Computed values

When a ScSi contact to Cd₂SeTe(001) is calculated with r2SCAN with HSE06 band edges (remark: this method failed a lab check: a barrier's change between two contacts on one III–V crystal; this method failed a lab check: a barrier's change between two nitrides or other such compounds on Si or Ge), the φ_Bn is -0.201 eV and the φ_Bp is 1.30 eV. We ran r2SCAN+rVV10 with HSE06 band edges on Pm3̄m PaIr₃(100)/Fm3̄m MgO(100) (remark: this method failed a lab check: a barrier's change between two metals on one substrate) and found that its φ_Bn is 2.84 eV and its φ_Bp is 3.85 eV. We ran r2SCAN with HSE06 band edges on a RuO₂ contact to BeTe(001) (remark: this method failed a lab check: a barrier's change between two contacts on one III–V crystal; this method failed a lab check: a barrier's change between two nitrides or other such compounds on Si or Ge) and found that its φ_Bn is 2.51 eV and its φ_Bp is -0.101 eV. We ran r2SCAN with HSE06 band edges on a TiGe₂ contact to Si(111) and found that its φ_Bn is 0.333 eV and its φ_Bp is 0.786 eV. We ran r2SCAN+rVV10 with HSE06 band edges on Pnnm Pd2B(101) on P63mc AlN(11-20) (remark: this method failed a lab check: a barrier's change between two metals on one substrate) and found that its φ_Bn is 3.11 eV and its φ_Bp is 2.53 eV. When W(110) bonded to olivine-type BeAl₂O₄(100) is calculated with r2SCAN+rVV10 with HSE06 band edges, the φ_Bn is 4.57 eV. We ran r2SCAN+rVV10 with HSE06 band edges on Im3̄m W(100)/F4̄3m ZnTe(100), lattice match 2 (remark: this method failed a lab check: a barrier's change between two metals on one substrate) and found that its φ_Bn is 0.495 eV and its φ_Bp is 1.54 eV. When P6/mmm LaCu₂(101̄0)/Imma Zn₂SnO₄(010) [spinel (110)] is calculated with r2SCAN+rVV10 with HSE06 band edges (remark: this method failed a lab check: a barrier's change between two metals on one substrate), the φ_Bn is -0.180 eV and the φ_Bp is 3.00 eV. We ran r2SCAN+rVV10 with HSE06 band edges on the monolayer SnSe/TaSe₂ interface (remark: this method failed a lab check: a barrier's change between two contacts, against spectra) and found that its φ_Bn is 1.55 eV and its φ_Bp is -0.00950 eV. We ran r2SCAN+rVV10 with HSE06 band edges on Co(0001) bonded to Ti-terminated tetragonal perovskite-type PbTiO₃(100) and found that its φ_Bn is 0.910 eV. We ran r2SCAN+rVV10 with HSE06 band edges on C2/m Pt₃Si(101̄)/Cc Cu₂GeSe₃(010) (remark: this method failed a lab check: a barrier's change between two metals on one substrate) and found that its φ_Bn is 0.00885 eV and its φ_Bp is 0.474 eV. When P3̄m1 NiTe₂(0001)/P3̄m1 SnS₂(0001) is calculated with r2SCAN+rVV10 with HSE06 band edges (remark: this method failed a lab check: a barrier's change between two metals on one substrate), the φ_Bn is 0.288 eV and the φ_Bp is 2.00 eV. When Cd(0001) bonded to Ti-terminated tetragonal perovskite-type PbTiO₃(100) is calculated with r2SCAN+rVV10 with HSE06 band edges, the φ_Bn is 0.549 eV. When Pm3̄m FeCo(110)/Pm3̄m KTaO₃(110) is calculated with r2SCAN+rVV10 with HSE06 band edges (remark: this method failed a lab check: a barrier's change between two metals on one substrate), the φ_Bn is -0.194 eV and the φ_Bp is 3.62 eV. We ran r2SCAN+rVV10 with HSE06 band edges on P3̄m1 ZrTe₂(0001)/Fm3̄m MgO(100) (remark: this method failed a lab check: a barrier's change between two metals on one substrate) and found that its φ_Bn is 5.28 eV and its φ_Bp is 1.42 eV. When I4/mcm Mo₅Ge₃(100)/P4/mbm RbAlF₄(001) is calculated with r2SCAN+rVV10 with HSE06 band edges (remark: this method failed a lab check: a barrier's change between two metals on one substrate), the φ_Bn is 3.97 eV and the φ_Bp is 5.69 eV. When P63/mmc Ti(10-11) on Pnma GeS(100) is calculated with r2SCAN+rVV10 with HSE06 band edges (remark: this method failed a lab check: a barrier's change between two metals on one substrate), the φ_Bn is 1.21 eV and the φ_Bp is 0.479 eV. We ran r2SCAN with HSE06 band edges on HfB2 on ZnTe(110) (remark: this method failed a lab check: a barrier's change between two contacts on one III–V crystal; this method failed a lab check: a barrier's change between two nitrides or other such compounds on Si or Ge) and found that its φ_Bn is 0.659 eV and its φ_Bp is 1.30 eV. We ran r2SCAN+rVV10 with HSE06 band edges on R3̄m MoB₂(011̄2)/Pm3̄m BaSnO₃(100) (remark: this method failed a lab check: a barrier's change between two metals on one substrate) and found that its φ_Bn is -0.195 eV and its φ_Bp is 2.78 eV. We ran r2SCAN+rVV10 with HSE06 band edges on I4/mmm In(110)/F4̄3m BP(110) (remark: this method failed a lab check: a barrier's change between two metals on one substrate) and found that its φ_Bn is 1.35 eV and its φ_Bp is 0.603 eV. We ran r2SCAN+rVV10 with HSE06 band edges on Fm3̄m ThSe(100)/F4̄3m AlSb(110) (remark: this method failed a lab check: a barrier's change between two metals on one substrate) and found that its φ_Bn is 0.738 eV and its φ_Bp is 0.816 eV. We ran r2SCAN+rVV10 with HSE06 band edges on P63/mcm Sc5Si3(10-10) on Pnma SrSnO3(001) (remark: this method failed a lab check: a barrier's change between two metals on one substrate) and found that its φ_Bn is -0.493 eV and its φ_Bp is 4.07 eV. When Fm3̄m TbAs(100)/Fm3̄m NaBr(100) is calculated with r2SCAN+rVV10 with HSE06 band edges (remark: this method failed a lab check: a barrier's change between two metals on one substrate; 4f levels left out), the φ_Bn is 1.40 eV and the φ_Bp is 3.94 eV. We ran r2SCAN+rVV10 with HSE06 band edges on the monolayer PtTe₂/1T-TaSe₂ interface (remark: this method failed a lab check: a barrier's change between two contacts, against spectra) and found that its φ_Bn is 0.754 eV and its φ_Bp is -0.103 eV.